DFT results

Within transition-state theory on ωB97M-V//r2SCAN+rVV10, the reaction O-H* + HfCl4 → O-HfCl3* + HCl at a full inhibitor layer of butanoic acid (bound by nPrCOOH + OH* → C4H7O2* + H2O; 3.4 per nm²), less one molecule per cell, on amorphous SiO2 with 4.1 OH per nm² (1.45 nm² cell, gas at 10 Pa) (remark: not checked against measurements; an unconfirmed saddle; one patch of a glass that a learned potential made; the slab has a lower form; with estimated vibrations) is found to have an activation energy for reaction out of the adsorbed state from the Arrhenius equation at 250 °C of 0.86 eV, a log10[k(250 °C)/s⁻¹] for the adsorbed precursor state reacting of 4.8, a decadic logarithm of the reverse reaction rate constant, k in s⁻¹, at 250 °C of 12.2 and a log10 of the reaction probability per surface collision at 250 °C of 0.0.
Within transition-state theory on rev-vdW-DF2//r2SCAN+rVV10, the reaction SiH2(NEt2)2 → SiH(NEt2)2* + H* (SiH2(NEt2)2 = bis(diethylamino)silane) at a full inhibitor layer of (dimethylamino)trimethylsilane (bound by SiMe3(NMe2) → SiC5H14N* + ½ H2; 1.9 per nm²) on clean Ru(0001) (1.57 nm² cell, gas at 10 Pa) (remark: not checked against measurements; from a constrained structure, not a true saddle; the inhibitors move aside, over an unknown barrier; the rate leaves out the wait in a deeper state, so may be far too fast; the top may be a constrained point on the way into the layer; with estimated vibrations) is found to have an activation energy for reaction out of the adsorbed state from the Arrhenius equation at 250 °C of 0.74 eV, a log10[k(250 °C)/s⁻¹] for the adsorbed precursor state reacting of 5.0, a decadic logarithm of the reverse reaction rate constant, k in s⁻¹, at 250 °C of -2.9 and a log10 of the reaction probability per surface collision at 250 °C of -10.5.
The reaction Si2Cl6 → Si2Cl5* + Cl* at a full inhibitor layer of butanethiol (bound by BuSH → C4H9* + S* + ½ H2; 2.7 per nm²) on clean W(110) (1.48 nm² cell, gas at 10 Pa) was studied in transition-state theory on rev-vdW-DF2//r2SCAN+rVV10 (remark: not checked against measurements; an unconfirmed saddle; with estimated vibrations), where its activation energy for reaction out of the adsorbed state from the Arrhenius equation at 400 °C equals 0.93 eV, its log10[k(400 °C)/s⁻¹] for the adsorbed precursor state reacting equals 5.4, its decadic logarithm of the reverse reaction rate constant, k in s⁻¹, at 400 °C equals 8.5 and its log10 of forward reaction events per site per second at 400 °C, disregarding the reverse reaction equals -3.9.
Within transition-state theory on rev-vdW-DF2//r2SCAN+rVV10, the reaction C2H3O2* + H2O → AcOH + OH* at a full inhibitor layer of acetic acid (bound by AcOH → C2H3O2* + ½ H2; 5.6 per nm²) on pristine TiN(100) (1.78 nm² cell, gas at 10 Pa) (remark: r2SCAN+rVV10 missed its lab check on layers' densities and losses; a higher saddle may lie on the way; the saddle may be that of another motion; the top comes before the co-reactant splits) is found to have an activation energy for reaction out of the adsorbed state from the Arrhenius equation at 250 °C of 1.33 eV, a log10[k(250 °C)/s⁻¹] for the adsorbed precursor state reacting of -0.1, a decadic logarithm of the reverse reaction rate constant, k in s⁻¹, at 250 °C of 11.9 and a log10 of the reaction probability per surface collision at 250 °C of -12.0.
Within transition-state theory on r2SCAN+rVV10, the reaction C4H9S* + H2 → BuSH + H* at a full inhibitor layer of butanethiol (bound by BuSH + OH* → C4H9S* + H2O; 3.3 per nm²) on amorphous HfO2 surface bearing 6.7 OH groups per nm² (1.19 nm² cell, gas at 10 Pa) (remark: this method missed its lab check on layers' densities and losses; one patch of a glass that a learned potential made) is found to have an activation energy for reaction out of the adsorbed state from the Arrhenius equation at 250 °C of 1.82 eV, a log10 of the pre-exponential factor for the reaction from the adsorbed state in s⁻¹ at 250 °C of 10.6, a log10[k(250 °C)/s⁻¹] for the adsorbed precursor state reacting of -7.0, a decadic logarithm of the reverse reaction rate constant, k in s⁻¹, at 250 °C of 11.7 and a log10 of the reaction probability per surface collision at 250 °C of -20.4.
The reaction N-H* + SiMe3(NHSiMe3) → N-SiMe3* + SiMe3(NH2) (SiMe3(NHSiMe3) = hexamethyldisilazane) on a-Si3N4 surface bearing 4.3 NH2 groups and 4.3 NH groups per nm² (1.16 nm² cell, gas at 10 Pa) was studied in transition-state theory on rev-vdW-DF2//r2SCAN+rVV10 (remark: this method missed its lab check on sticking probabilities; its edge-sharing tetrahedra may be unusually reactive; one patch of a glass that a learned potential made; the slab has a lower form), where its activation energy for reaction out of the adsorbed state from the Arrhenius equation at 250 °C equals 1.56 eV, its log10[k(250 °C)/s⁻¹] for the adsorbed precursor state reacting equals -2.9, its decadic logarithm of the reverse reaction rate constant, k in s⁻¹, at 250 °C equals -4.8 and its log10 of the reaction probability per surface collision at 250 °C equals -15.1.
The reaction O-H* + MoCl5 → O-MoCl4* + HCl at a full inhibitor layer of butyl(dimethylamino)dimethylsilane (bound by SiMe2(nBu)(NMe2) + H* → SiC6H15* + C2H7N; 2.7 per nm²), less one molecule per cell, on amorphous Al2O3 surface bearing 7.2 OH groups per nm² (1.11 nm² cell, gas at 10 Pa) was studied in transition-state theory on r2SCAN+rVV10 (remark: not checked against measurements; an unconfirmed saddle; one patch of a glass that a learned potential made; the reference layer relaxed to a lower form; the slab has a lower form; with estimated vibrations), where its activation energy for reaction out of the adsorbed state from the Arrhenius equation at 400 °C equals 1.11 eV, its log10 of the pre-exponential factor for the reaction from the adsorbed state in s⁻¹ at 400 °C equals 13.2, its log10[k(400 °C)/s⁻¹] for the adsorbed precursor state reacting equals 4.9 and its log10 of the reaction probability per surface collision at 400 °C equals -4.5.
Within transition-state theory on optB88-vdW//r2SCAN+rVV10, the reaction MoO2Cl2 → MoO2Cl* + Cl* at a full inhibitor layer of pyridine (bound by pyridine → C5H4N* + ½ H2; 4.7 per nm²), less one molecule per cell, on clean Cu(111) (1.48 nm² cell, gas at 10 Pa) (remark: not checked against measurements; the inhibitors move aside, over an unknown barrier; with estimated vibrations) is found to have an activation energy for reaction out of the adsorbed state from the Arrhenius equation at 400 °C of 0.46 eV, a log10[k(400 °C)/s⁻¹] for the adsorbed precursor state reacting of 9.7, a decadic logarithm of the reverse reaction rate constant, k in s⁻¹, at 400 °C of 7.3 and a log10 of forward reaction events per site per second at 400 °C, disregarding the reverse reaction of 4.1.